aluminum nitride, complex formed by lithium incorporated on the aluminum sublattice and a vacancy on the nitrogen sublattice, charge 0, spin 1/2, about Cs symmetry, nucleus: Al with 4 N at 1.88 to 1.91 Å, 3.0 Å from the atom with the most spin, mean of 2 alike; DD-PBE0 on HSE06 geometries (remark: the isotropic part lacks core polarization); isotropic component of the aluminum-27 hyperfine interaction 6.67 MHz; ²⁷Al anisotropic hyperfine constant b (A∥ = a + 2b) 0.49 MHz
corundum (alumina), complex formed by silicon incorporated on the aluminum sublattice and an oxygen self-interstitial, charge 0, spin 1/2, about C1 symmetry, nucleus: Al with 6 O at 1.83 to 2.03 Å, 1.85 Å from the atom with the most spin; PBEsol on HSE06 geometries (remark: this charge is never the stable one; the isotropic part lacks core polarization); isotropic component of the aluminum-27 hyperfine interaction -13.3 MHz; ²⁷Al anisotropic hyperfine constant b (A∥ = a + 2b) 0.78 MHz